V_C near the interface of SiO2 on the 4H polytype of SiC, (11-20) face, 2.3 Å into the 4H-SiC from interface 1, at a site bonded to 4 Si by TASK (remark: one site in one model; one charge is only metastable; the carrier is trapped on other atoms nearby; involves a charge that breaks a bond of the interface's own; the same calculation in HSE06 missed its lab check) -> position of the +2/+1 charge transition level relative to the valence-band maximum of 4H-SiC -0.36 eV